Calculated properties

Q: What does r2SCAN+rVV10 give for the reaction O-[C2H6ClSi]* + MoO2Cl2 → O-MoOCl2(O[C2H6ClSi])* at a full inhibitor layer of dichlorodimethylsilane (bound by SiMe2Cl2 + H* → SiC2H6Cl* + HCl; 2.8 per nm²) on amorphous SiO2 with 4.1 OH per nm² (1.45 nm² cell) (remark: one patch of a glass that a learned potential made; the slab has a lower form)?
A: The shorter of the two reacting Si-O distances at the TS is 1.85 Å, the reacting Si-O distance at the transition state (longer of two) is 1.91 Å and the Mo–O distance between the reacting atoms in the transition state is 2.25 Å.